Calculated properties

## amorphous InGaZnO4 of low density (4.75 g/cm³), 9 O atoms (those within 4 Å of the defect) at an O vacancy (charge 0; the missing O was bonded to 1 In and 2 Zn; nearest metals In at 2.0 Å, Zn at 2.2 Å, Zn at 2.6 Å, Ga at 3.1 Å and Ga at 3.3 Å)
r2SCAN results
remark: not checked against measurements; a learned potential made the glass; includes a lasting rearrangement of the glass
mean initial-state O 1s binding-energy shift (relative to the same atoms without the defect): 0.03 eV

## amorphous SiO2 with 4.1 OH per nm², reaction [C2H3O2]* + AlMe3 → Me* + [C2H3O2]AlMe2 (AlMe3 = trimethylaluminium) at a full inhibitor layer of acetic acid (bound by AcOH + OH* → C2H3O2* + H2O; 3.4 per nm²), less one molecule per cell,, 1.45 nm² cell
HSE06-D3(BJ)//r²SCAN+rVV10 results
remark: not checked against measurements; one patch of a glass that a learned potential made; the slab has a lower form
reaction energy (from the separated reactants to the adsorbed products): -1.61 eV
reaction energy (from the separated reactants to the separated products): -1.04 eV

## bare W(110), H2 adsorbed on a full inhibitor layer of methanesulfonic acid (bound by MeSO3H → CH3SO3* + ½ H2; 6.1 per nm²), 1.48 nm² cell, gas at 10 Pa
transition-state theory on r²SCAN+rVV10 results
remark: this method missed its lab check on layers' densities and losses
log10 of the equilibrium fractional coverage by the intact molecule, ignoring reactions (250 °C): -7.7

## silicon-I, Zn$_{\mathrm{Si}}$–V$_{\mathrm{Si}}$ complex, charge -1, spin 1/2, about Cs symmetry, nucleus: Si with 3 Si at 2.36 to 2.41 Å and 1 Zn at 2.76 Å, 3.62 Å from the atom with the most spin, mean of 2 alike
HSE06 results
remark: rough, as it's sensitive to the k-mesh; the isotropic part lacks core polarization
principal ²⁹Si hyperfine value (smallest in size): -59.7 MHz
principal ²⁹Si hyperfine value (middle in size): -60.7 MHz
principal ²⁹Si hyperfine value (largest in size): -77.4 MHz

## amorphous TiO$_{2}$ with 4.1×10¹⁴ OH/cm², reaction O-H* + hexyne → O-(hexyne·H)* (hexyne = 3-hexyne), 1.46 nm² slab cell, gas phase at 10 Pa
transition-state theory on ωB97M-V//r²SCAN+rVV10 results
remark: r2SCAN+rVV10 missed its lab check on sticking probabilities; one patch of a glass that a learned potential made; the saddle may be that of another motion
Arrhenius activation energy of the reaction from the adsorbed state (250 °C): 1.18 eV
log10 of the rate constant of the reaction from the adsorbed state in s⁻¹ (250 °C): 0.2
log10 of the reverse rate constant in s⁻¹ (250 °C): 0.2
log10 of the forward rate per site in s⁻¹, ignoring the reverse reaction (250 °C): -4.0

## free-standing (001) slab of polar orthorhombic (Pca21) HfO$_{2}$ with 6 cation layers, [001] polar axis, chlorine replacing oxygen 2 for 1, 1 O replaced per 26 Å² on each face, face polarity from the unrelaxed cut
LDA on r²SCAN+rVV10 geometries results
remark: not checked against measurements; the film left that phase as it relaxed, and what it became depends on the search
excess energy per surface area (mean of both faces, relative to the crystal and free HCl and H2O at 0 K): 1.093 J/m²
energy relative to the bulk monoclinic (P21/c) phase and free HCl and H2O at 0 K: 346.6 meV per cation
vacuum level at the polarization's positive face minus that at its negative face: -0.08 eV

## isolated neutral P–S diatomic system, ΔE = E$_{pair}$ − ΣE_atom, lowest electronic state identified
scalar-relativistic Hartree-Fock results
remark: not checked against measurements
interaction energy (1.5 Å apart): 3.172 eV
interaction energy (1.6 Å apart): 0.392 eV
interaction energy (1.8 Å apart): -1.726 eV

## the reaction O2* → 2 O* on Ru(0001) precovered with 1.9 acac per nm², 1.59 nm² cell, acac: acetylacetonate
rev-vdW-DF2 results
remark: this method missed its lab check on clean surfaces' barriers; an adsorbed state may be short-lived; no saddle, as the path falls straight to the products
energy of the proposed path's top above the adsorbed reactant: 0.21 eV

## F in place of one Si atom 1.5 Å below the Si-terminated IrSi(011) surface, axes b < a < c
RPBE on rescaled rev-vdW-DF2 geometries results
remark: the same calculation in rev-vdW-DF2 missed its lab check on pure metals; metastable, as a structure with a displaced host atom lies over 1 eV lower
substitution energy (F taken from gaseous HF minus ½ H2, Si returned to solid Si): 4.49 eV
segregation energy (from the like site 4.5 Å deep, negative if this site is favored): -0.17 eV

## bare Mo(110), H2 adsorbed on a full inhibitor layer of benzaldehyde (bound by benzaldehyde → C7H5O* + ½ H2; 2.0 per nm²), 1.54 nm² cell, gas at 10 Pa
transition-state theory on rev-vdW-DF2//r²SCAN+rVV10 results
remark: r2SCAN+rVV10 missed its lab check on layers' densities and losses
log10 of the equilibrium fractional coverage by the intact molecule, ignoring reactions (250 °C): -8.2

## gaseous Ir(CO)4, name: tetracarbonyliridium
ωB97M-V//ωB97X-D3(BJ) results
Ir 5d share of the extra electron's orbital in the relaxed anion: 40 %
C 2p share of the extra electron's orbital in the relaxed anion: 26 %
O 2p share of the extra electron's orbital in the relaxed anion: 16 %
C 2s share of the extra electron's orbital in the relaxed anion: 12 %
share of the extra electron's orbital in the relaxed anion that lies outside the free atoms' occupied shells: 6 %
root-mean-square radius of the extra electron's orbital in the relaxed anion: 1.9 Å

## gas-phase reaction SbO$_{2}$⁻ → SbO⁻ + O
ωB97M-V//ωB97X-D3(BJ) results
remark: not checked against measurements
dissociation energy at 0 K: 4.96 eV

## clean (111) surface of copper, imidazole adsorbed, cell footprint 0.88 nm²
r²SCAN+rVV10 results
change in the cell's dipole moment on adsorption (positive if its positive end points outward): 1.04 e Å
change in work function on adsorption: -2.14 eV
zero-point correction to the adsorption energy: 0.04 eV
harmonic entropy of adsorption (250 °C, 1 bar): -159 J/(mol K)

## Hf (space group P63/mmc), slip by 1/3[1-100] on (0001)
r2SCAN results
slip vector length: 1.847 Å

## gas-phase insertion reaction of SiCl$_{2}$ with GeCl$_{4}$ giving GeCl$_{3}$SiCl$_{3}$
transition-state theory with Eckart tunneling on ωB97M-V//ωB97X-D3(BJ) results
remark: this method missed its lab check on rates; may be far slower at low pressure
log10 of the reaction probability per collision (100 °C, high-pressure limit): -10.7
log10 of the reaction probability per collision (200 °C, high-pressure limit): -9.5
log10 of the reaction probability per collision (300 °C, high-pressure limit): -8.8
log10 of the reaction probability per collision (400 °C, high-pressure limit): -8.3

## gaseous Co(triaz)2, triaz: 1,3-diisopropyltriazenido
ωB97M(2)//PBE0-D3(BJ) results
remark: a ground state's spin is unsure
energy of the doublet relative to the quartet: -30.4 kJ/mol

## appearance of Ge⁺ from gas-phase GeCl under electron impact (co-products: Cl + 2 e⁻)
PBE0-D3(BJ)//ωB97X-D3(BJ) results
remark: not checked against measurements
thermochemical threshold energy at 0 K: 11.92 eV

## Zn-Si co-doped wurtzite GaN with 25% Zn and 25% Si on the cation sites, 0 GPa, one Ga$_{24}$Zn$_{12}$Si$_{12}$N$_{48}$ quasirandom supercell, lowest of the unconstrained ferroelectric switching paths found, 48 formula units
PBEsol results
remark: not checked against measurements
switching barrier: 104.4 meV per formula unit

## O⁺ fragment ion production via e⁻ + MoO$_{2}$Br$_{2}$ → MoOBr$_{2}$ + O⁺ + 2e⁻ in the gas phase
CCSD(T)//ωB97X-D3(BJ) results
remark: not checked against measurements; a large triples correction
thermochemical threshold energy at 0 K: 19.65 eV

## aluminum–scandium co-doped tetragonal HfO$_{2}$ (P42/nmc), on 3.12% and 3.12% of cation sites respectively, with 1.56% of O sites vacant as compensation, no applied stress, one SQS realization with cell contents Hf$_{30}$AlScO$_{63}$
r²SCAN+rVV10 results
remark: this method missed its lab check; the tetragonal cell is distorted, and is tetragonal only on average
energy relative to the polar Pca21 phase: 29.5 meV per formula unit

## aqueous cleavage of the Si-O bond of Si(CH3)3-OSiH3 (a cluster model of a low-k organosilicate) by NH2OH (by its O), extra explicit waters: 3, etchant: 1 M, mechanism: associative
LC-ωPBE-D3(BJ)/SMD//B3LYP-D4 results
remark: this method missed its lab check
Gibbs energy barrier at 25 °C (largest rise from the reactants or any minimum reached first): 110.5 kJ/mol
log10 of the Eyring rate per bond in s⁻¹ (25 °C, 1 mol/L of etchant): -6.6

## CF$_{3}$COOH on Ir(111) precovered with 0.25 ML O in fcc sites, (2×2) cell, adsorbed as the whole molecule, 0.98 per square nanometre
r²SCAN+rVV10 results
remark: at best metastable, as a reacted form is lower in r2SCAN+rVV10; a bond of the surface opens
deformation energy of the surface: 2.16 eV
deformation energy of the adsorbate: 3.66 eV
interaction energy of the deformed adsorbate and surface: -7.02 eV
nonlocal dispersion term of the adsorption energy: -0.45 eV

## the aqueous cleavage of the Ge-Si bond of Ge(SiH3)F2-SiH3 (a cluster model of SiGe) by F⁻, 3 further explicit waters, etchant at 1 mol/L, associative path
r²SCAN-D4/SMD//B3LYP-D4 results
remark: this method missed its lab check; in ωB97M-V/SMD it lies below a neighboring minimum, so is no barrier from that side
Gibbs energy of the fourth transition state relative to the separated reactants (H transfer, 25 °C): 110.6 kJ/mol

## 4H-SiC (space group P63mc), Ti on Si's site, on the quasi-cubic site of Si, net spin 0 μB at charge 0 and 1 μB at charge -1
HISS results
remark: such values missed their lab check
relaxation energy (charge 0, from the geometry of charge -1): 0.45 eV
Huang Rhys factor (charge 0, from the geometry of charge -1): 5.6
effective phonon energy (charge 0, along the 0/-1 configuration coordinate): 75 meV
relaxation energy (charge -1, from the geometry of charge 0): 0.44 eV
Huang Rhys factor (charge -1, from the geometry of charge 0): 5.7
effective phonon energy (charge -1, along the 0/-1 configuration coordinate): 72 meV

## gaseous GeH(OMe)3⁻, doublet, anion of: trimethoxygermane
ωB97X-D3(BJ) results
remark: the ion is at best metastable
Hirshfeld charge on the Ge atom: 0.27 e
Hirshfeld charge on the lone H on the central Ge: -0.11 e
least positive Hirshfeld charge on one methoxo ligand: -0.41 e
most positive Hirshfeld charge on one methoxo ligand: -0.34 e
Hirshfeld spin population on the Ge atom: 0.55
Hirshfeld spin population on the lone H on the central Ge: 0.03

## gas-phase ligand exchange Ir(CH2CHCHCH2)Cp + AlH3 → IrH(CH2CHCHCH2) + AlH2Cp
ωB97X-D3(BJ) results
transition-state entropy at 298 K and 1 bar (relative to the separated reactants, singlet path, step 1 of 2): -150.1 J/(mol K)
zero-point contribution to the transition-state enthalpy (relative to the separated reactants, singlet path, step 1 of 2): 6.0 kJ/mol

## bare a-Al$_{2}$O$_{3}$, reaction SiMe3(NMe2) → SiC4H12N* + CH3* (SiMe3(NMe2) = (dimethylamino)trimethylsilane), cell footprint 1.11 nm²
ωB97M-V//r²SCAN+rVV10 results
remark: r2SCAN+rVV10 missed its lab check on barriers; one patch of a glass that a learned potential made
activation barrier (from the adsorbed state): 0.98 eV
transition-state energy (relative to the separated reactants): -1.01 eV

## elementary step Al(N(CH$_{3}$)$_{2}$)3* + TaCl$_{5}$* → Al(N(CH$_{3}$)$_{2}$)3Cl* + TaCl$_{4}$* over Al$_{3}$Ta(110) with Al termination
harmonic transition-state theory on optB88-vdW//rev-vdW-DF2 results
remark: the same calculation in rev-vdW-DF2 missed its lab check on barriers
log10 of the forward rate constant in s⁻¹ (200 °C, per site at unit coverages): 1.2
log10 of the forward rate constant in s⁻¹ (300 °C, per site at unit coverages): 3.3
log10 of the forward rate constant in s⁻¹ (400 °C, per site at unit coverages): 4.8

## surface reaction Ti(CH$_{3}$)$_{2}$Cl$_{2}$* + H* → Ti(CH$_{3}$)Cl$_{2}$* + CH$_{4}$* on the Al-terminated Al$_{3}$Ti(110) surface
harmonic transition-state theory on r²SCAN+rVV10//rev-vdW-DF2 results
remark: the same calculation in rev-vdW-DF2 missed its lab check on barriers; may include the slab's own magnetism
log10 of the backward rate constant in s⁻¹ (300 °C, per site at unit coverages): -0.5

## gaseous BHEt, name: ethylhydridoboron
ωB97M-V without VV10//ωB97X-D3(BJ) results
dipole moment: 1.18 D